trigonal Zr₅Se₈Te₂ (No. 156), biaxially strained by -1% in the (0001) plane
functional: optB88-vdW
density of states within about 0.4 eV of the Fermi energy: 0.234 states/eV per atom